Simulation summary

HSE06+SOC predicts that p-type transport in Sr3Ge2B6O16 (No. 2) (remark: The holes are so heavy that they may hop rather than move in bands, which the calculation assumes) has an absolute Seebeck coefficient S(T = 600 K) at doping level N = 1e+18 cm⁻³ of 799 μV/K, an absolute Seebeck coefficient S(T = 600 K) at doping level N = 1e+19 cm⁻³ of 601 μV/K, an absolute Seebeck coefficient S(T = 600 K) at doping level N = 1e+20 cm⁻³ of 402 μV/K and an absolute Seebeck coefficient S(T = 600 K) at doping level N = 1e+21 cm⁻³ of 204 μV/K.
HSE06+SOC predicts that p-type transport in mercury(II) tellurite (No. 2) has an absolute Seebeck coefficient S(T = 600 K) at doping level N = 1e+18 cm⁻³ of 701 μV/K, an absolute Seebeck coefficient S(T = 600 K) at doping level N = 1e+19 cm⁻³ of 503 μV/K, an absolute Seebeck coefficient S(T = 600 K) at doping level N = 1e+20 cm⁻³ of 307 μV/K and an absolute Seebeck coefficient S(T = 600 K) at doping level N = 1e+21 cm⁻³ of 131 μV/K.
HSE06+SOC gives n-type carriers in CdGaPS (No. 160) an absolute Seebeck coefficient S(T = 600 K) at doping level N = 1e+18 cm⁻³ of -331 μV/K, an absolute Seebeck coefficient S(T = 600 K) at doping level N = 1e+19 cm⁻³ of -152 μV/K and an absolute Seebeck coefficient S(T = 600 K) at doping level N = 1e+20 cm⁻³ of -56 μV/K.
HSE06+SOC gives p-type transport in BaCaGeO4 (No. 11) an absolute Seebeck coefficient S(T = 600 K) at doping level N = 1e+18 cm⁻³ of 750 μV/K, an absolute Seebeck coefficient S(T = 600 K) at doping level N = 1e+19 cm⁻³ of 552 μV/K, an absolute Seebeck coefficient S(T = 600 K) at doping level N = 1e+20 cm⁻³ of 353 μV/K and an absolute Seebeck coefficient S(T = 600 K) at doping level N = 1e+21 cm⁻³ of 148 μV/K.
r2SCAN+SOC gives n-type carriers in HfZr2Pt4Sb4 (No. 121) (remark: The undoped crystal's own electrons and holes change the coefficient by 10 μV/K or more up to 10¹⁸ per cm³ at 900 K, and the second set's often at heavier doping and lower temperature too. Those values hang on the gap, and on giving electrons and holes the same relaxation time. HSE06 gives these bands a gap of 1.15 eV) an absolute Seebeck coefficient S(T = 600 K) at doping level N = 1e+18 cm⁻³ of -500 μV/K, an absolute Seebeck coefficient S(T = 600 K) at doping level N = 1e+19 cm⁻³ of -309 μV/K, an absolute Seebeck coefficient S(T = 600 K) at doping level N = 1e+20 cm⁻³ of -164 μV/K and an absolute Seebeck coefficient S(T = 600 K) at doping level N = 1e+21 cm⁻³ of -97 μV/K.
HSE06+SOC gives n-type carriers in Na8SnSi6O18 (No. 166) an absolute Seebeck coefficient S(T = 600 K) at doping level N = 1e+18 cm⁻³ of -490 μV/K, an absolute Seebeck coefficient S(T = 600 K) at doping level N = 1e+19 cm⁻³ of -295 μV/K and an absolute Seebeck coefficient S(T = 600 K) at doping level N = 1e+20 cm⁻³ of -122 μV/K.
HSE06+SOC predicts that electrons in Mg4P6N12S (I-43m) has an absolute Seebeck coefficient S(T = 600 K) at doping level N = 1e+18 cm⁻³ of -496 μV/K, an absolute Seebeck coefficient S(T = 600 K) at doping level N = 1e+19 cm⁻³ of -300 μV/K and an absolute Seebeck coefficient S(T = 600 K) at doping level N = 1e+20 cm⁻³ of -127 μV/K.
HSE06+SOC gives n-type carriers in BaCuGaF6 (No. 5) an absolute Seebeck coefficient S(T = 600 K) at doping level N = 1e+18 cm⁻³ of -517 μV/K, an absolute Seebeck coefficient S(T = 600 K) at doping level N = 1e+19 cm⁻³ of -321 μV/K and an absolute Seebeck coefficient S(T = 600 K) at doping level N = 1e+20 cm⁻³ of -142 μV/K.
r2SCAN+SOC predicts that electrons in La2MoO6 (I-42m) has an absolute Seebeck coefficient S(T = 600 K) at doping level N = 1e+18 cm⁻³ of -828 μV/K, an absolute Seebeck coefficient S(T = 600 K) at doping level N = 1e+19 cm⁻³ of -630 μV/K, an absolute Seebeck coefficient S(T = 600 K) at doping level N = 1e+20 cm⁻³ of -432 μV/K and an absolute Seebeck coefficient S(T = 600 K) at doping level N = 1e+21 cm⁻³ of -232 μV/K.
HSE06+SOC predicts that holes in C9H6O7Sr (P-1) has an absolute Seebeck coefficient S(T = 600 K) at doping level N = 1e+18 cm⁻³ of 747 μV/K, an absolute Seebeck coefficient S(T = 600 K) at doping level N = 1e+19 cm⁻³ of 549 μV/K, an absolute Seebeck coefficient S(T = 600 K) at doping level N = 1e+20 cm⁻³ of 350 μV/K and an absolute Seebeck coefficient S(T = 600 K) at doping level N = 1e+21 cm⁻³ of 151 μV/K.
HSE06+SOC gives p-type transport in Si2(CN2)N2 (No. 41) an absolute Seebeck coefficient S(T = 600 K) at doping level N = 1e+18 cm⁻³ of 812 μV/K, an absolute Seebeck coefficient S(T = 600 K) at doping level N = 1e+19 cm⁻³ of 614 μV/K, an absolute Seebeck coefficient S(T = 600 K) at doping level N = 1e+20 cm⁻³ of 417 μV/K and an absolute Seebeck coefficient S(T = 600 K) at doping level N = 1e+21 cm⁻³ of 227 μV/K.
HSE06+SOC predicts that n-type carriers in NaMgAs (No. 129) has an absolute Seebeck coefficient S(T = 600 K) at doping level N = 1e+18 cm⁻³ of -348 μV/K, an absolute Seebeck coefficient S(T = 600 K) at doping level N = 1e+19 cm⁻³ of -166 μV/K and an absolute Seebeck coefficient S(T = 600 K) at doping level N = 1e+20 cm⁻³ of -72 μV/K.
r2SCAN+SOC gives n-type carriers in Ba4Nb2O9 (No. 176) an absolute Seebeck coefficient S(T = 600 K) at doping level N = 1e+18 cm⁻³ of -694 μV/K, an absolute Seebeck coefficient S(T = 600 K) at doping level N = 1e+19 cm⁻³ of -496 μV/K, an absolute Seebeck coefficient S(T = 600 K) at doping level N = 1e+20 cm⁻³ of -299 μV/K and an absolute Seebeck coefficient S(T = 600 K) at doping level N = 1e+21 cm⁻³ of -118 μV/K.
r2SCAN+SOC gives p-type transport in CuAlCOCl4 (No. 2) (remark: The holes are so heavy that they may hop rather than move in bands, which the calculation assumes) an absolute Seebeck coefficient S(T = 600 K) at doping level N = 1e+18 cm⁻³ of 809 μV/K, an absolute Seebeck coefficient S(T = 600 K) at doping level N = 1e+19 cm⁻³ of 611 μV/K, an absolute Seebeck coefficient S(T = 600 K) at doping level N = 1e+20 cm⁻³ of 412 μV/K and an absolute Seebeck coefficient S(T = 600 K) at doping level N = 1e+21 cm⁻³ of 212 μV/K.
r2SCAN+SOC gives p-type transport in lanthanum gallate (No. 74) an absolute Seebeck coefficient S(T = 600 K) at doping level N = 1e+18 cm⁻³ of 829 μV/K, an absolute Seebeck coefficient S(T = 600 K) at doping level N = 1e+19 cm⁻³ of 631 μV/K, an absolute Seebeck coefficient S(T = 600 K) at doping level N = 1e+20 cm⁻³ of 433 μV/K and an absolute Seebeck coefficient S(T = 600 K) at doping level N = 1e+21 cm⁻³ of 238 μV/K.
HSE06+SOC gives p-type transport in Hf3O3N2 (No. 8) an absolute Seebeck coefficient S(T = 600 K) at doping level N = 1e+18 cm⁻³ of 742 μV/K, an absolute Seebeck coefficient S(T = 600 K) at doping level N = 1e+19 cm⁻³ of 544 μV/K, an absolute Seebeck coefficient S(T = 600 K) at doping level N = 1e+20 cm⁻³ of 347 μV/K and an absolute Seebeck coefficient S(T = 600 K) at doping level N = 1e+21 cm⁻³ of 162 μV/K.
r2SCAN+SOC gives p-type transport in α-cristobalite gallium phosphate (remark: The holes are so heavy that they may hop rather than move in bands, which the calculation assumes) an absolute Seebeck coefficient S(T = 600 K) at doping level N = 1e+18 cm⁻³ of 840 μV/K, an absolute Seebeck coefficient S(T = 600 K) at doping level N = 1e+19 cm⁻³ of 642 μV/K, an absolute Seebeck coefficient S(T = 600 K) at doping level N = 1e+20 cm⁻³ of 443 μV/K and an absolute Seebeck coefficient S(T = 600 K) at doping level N = 1e+21 cm⁻³ of 246 μV/K.
r2SCAN+SOC predicts that n-type carriers in Cd4TeSe3 (No. 215) has an absolute Seebeck coefficient S(T = 600 K) at doping level N = 1e+18 cm⁻³ of -288 μV/K and an absolute Seebeck coefficient S(T = 600 K) at doping level N = 1e+19 cm⁻³ of -123 μV/K.
r2SCAN+SOC gives p-type transport in palladium(II) hexafluoroantimonate (No. 2) (remark: The undoped crystal's own electrons and holes change the coefficient by 10 μV/K or more up to 10¹⁹ per cm³ at 600 K and up to 10²⁰ at 900 K, and the second set's often at heavier doping and lower temperature too. Those values, of which some even have their sign reversed, hang on the gap, and on giving electrons and holes the same relaxation time. r2SCAN usually makes a gap too narrow. HSE06 gives these bands a gap of 2.87 eV; The holes are so heavy that they may hop rather than move in bands, which the calculation assumes) an absolute Seebeck coefficient S(T = 600 K) at doping level N = 1e+18 cm⁻³ of -120 μV/K, an absolute Seebeck coefficient S(T = 600 K) at doping level N = 1e+19 cm⁻³ of 563 μV/K, an absolute Seebeck coefficient S(T = 600 K) at doping level N = 1e+20 cm⁻³ of 398 μV/K and an absolute Seebeck coefficient S(T = 600 K) at doping level N = 1e+21 cm⁻³ of 192 μV/K.
r2SCAN+SOC gives n-type carriers in indium monoselenide (No. 139) (remark: The undoped crystal's own electrons and holes change the coefficient by 10 μV/K or more up to 10²⁰ per cm³ at 300 K, up to 10²⁰ at 600 K and up to 10²⁰ at 900 K, and the second set's often at heavier doping and lower temperature too. Those values hang on the overlap, and on giving electrons and holes the same relaxation time. r2SCAN can close a real gap. HSE06 gives these bands a gap of 0.13 eV) an absolute Seebeck coefficient S(T = 600 K) at doping level N = 1e+18 cm⁻³ of -21 μV/K, an absolute Seebeck coefficient S(T = 600 K) at doping level N = 1e+19 cm⁻³ of -28 μV/K, an absolute Seebeck coefficient S(T = 600 K) at doping level N = 1e+20 cm⁻³ of -81 μV/K and an absolute Seebeck coefficient S(T = 600 K) at doping level N = 1e+21 cm⁻³ of -41 μV/K.
r2SCAN+SOC gives p-type transport in α-lead dioxide (No. 60) (remark: The undoped crystal's own electrons and holes change the coefficient by 10 μV/K or more up to 10²¹ per cm³ at 300 K, up to 10²¹ at 600 K and up to 10²¹ at 900 K, and the second set's often at heavier doping and lower temperature too. Those values, of which some even have their sign reversed, hang on the overlap, and on giving electrons and holes the same relaxation time. r2SCAN can close a real gap) an absolute Seebeck coefficient S(T = 600 K) at doping level N = 1e+18 cm⁻³ of -59 μV/K, an absolute Seebeck coefficient S(T = 600 K) at doping level N = 1e+19 cm⁻³ of -58 μV/K, an absolute Seebeck coefficient S(T = 600 K) at doping level N = 1e+20 cm⁻³ of -44 μV/K and an absolute Seebeck coefficient S(T = 600 K) at doping level N = 1e+21 cm⁻³ of 112 μV/K.
r2SCAN+SOC predicts that holes in Na2Cu4S3 (C2/m) (remark: The undoped crystal's own electrons and holes change the coefficient by 10 μV/K or more up to 10¹⁹ per cm³ at 300 K, up to 10²⁰ at 600 K and up to 10²⁰ at 900 K, and the second set's often at heavier doping and lower temperature too. Those values hang on the gap, and on giving electrons and holes the same relaxation time. r2SCAN usually makes a gap too narrow. HSE06 gives these bands a gap of 0.78 eV) has an absolute Seebeck coefficient S(T = 600 K) at doping level N = 1e+18 cm⁻³ of 62 μV/K, an absolute Seebeck coefficient S(T = 600 K) at doping level N = 1e+19 cm⁻³ of 132 μV/K, an absolute Seebeck coefficient S(T = 600 K) at doping level N = 1e+20 cm⁻³ of 194 μV/K and an absolute Seebeck coefficient S(T = 600 K) at doping level N = 1e+21 cm⁻³ of 55 μV/K.
r2SCAN+SOC predicts that holes in hexagonal Sb2Te (P-3m1) (remark: The undoped crystal's own electrons and holes change the coefficient by 10 μV/K or more up to 10¹⁹ per cm³ at 300 K, up to 10²⁰ at 600 K and up to 10²⁰ at 900 K, and the second set's often at heavier doping and lower temperature too. Those values, of which some even have their sign reversed, hang on the gap, and on giving electrons and holes the same relaxation time. r2SCAN usually makes a gap too narrow) has an absolute Seebeck coefficient S(T = 600 K) at doping level N = 1e+18 cm⁻³ of 16 μV/K, an absolute Seebeck coefficient S(T = 600 K) at doping level N = 1e+19 cm⁻³ of 36 μV/K, an absolute Seebeck coefficient S(T = 600 K) at doping level N = 1e+20 cm⁻³ of 104 μV/K and an absolute Seebeck coefficient S(T = 600 K) at doping level N = 1e+21 cm⁻³ of 35 μV/K.
HSE06+SOC gives n-type carriers in Ti2GeO6 (No. 136) an absolute Seebeck coefficient S(T = 600 K) at doping level N = 1e+18 cm⁻³ of -652 μV/K, an absolute Seebeck coefficient S(T = 600 K) at doping level N = 1e+19 cm⁻³ of -454 μV/K, an absolute Seebeck coefficient S(T = 600 K) at doping level N = 1e+20 cm⁻³ of -260 μV/K and an absolute Seebeck coefficient S(T = 600 K) at doping level N = 1e+21 cm⁻³ of -99 μV/K.